IrNiSn4 (P4/mmm) by r2SCAN meta-GGA -> a-axis length 4.460 Å, lattice parameter c 6.251 Å, crystallographic density D_x 9.690 g cm⁻³, average nearest-neighbor distance 2.710 Å
intermetallic TaRh5 (P-62m) by GGA-PBEsol (remark: without LO-TO splitting) -> highest phonon wavenumber at q = 0 (without LO–TO splitting) 240 cm^-1
Li2ScMnSe4 (lithium scandium manganese selenide) (P2/m) by M06-SX -> net magnetic moment μ 0.50 μ_B/atom
LaIrGa5 (P4/mmm) by r2SCAN meta-GGA -> near-Fermi-level density of states (DOS, window half-width ≈ 0.2 eV) 0.291 states/eV per atom
NaMoAl2F6 (sodium molybdenum aluminum fluoride) (Fm-3m), in the NaMoTl2F6 lattice by optB86b-vdW -> net magnetic moment μ 0.30 μ_B/atom
LaAsO3 (R3m) by HSE06 hybrid DFT -> CBM effective mass 0.89 m_0
Nb2VC3 (niobium vanadium carbide) (P4/mmm) by r2SCAN meta-GGA -> crystallographic density D_x 7.127 g cm⁻³, average nearest-neighbor distance 2.146 Å, a-axis length 3.112 Å, lattice parameter c 13.12 Å, mean Nb-site bond distance (CN = 6) 2.203 Å
B2 iron monosilicide, (111)-plane biaxial strain: -2% by GGA-PBEsol -> lowest Γ-point phonon frequency excluding acoustic modes (imaginary reported as negative) 282.6 cm^-1
intermetallic Ti2CuAl3 (Pm) by r2SCAN meta-GGA -> mean Ti-site bond distance (CN = 12) 2.845 Å
ZnSiGeO5 (C2/c) by r2SCAN meta-GGA -> cell volume per atom 10.4 A^3/atom
CaBi2S4 (Cmcm) by HSE06 hybrid DFT -> enthalpy of formation -0.87 eV/atom
Zn3MgS2Se2 (R3m) by r2SCAN+SOC -> near-Fermi-level density of states (DOS, window half-width ≈ 0.2 eV) 0.041 states/eV per atom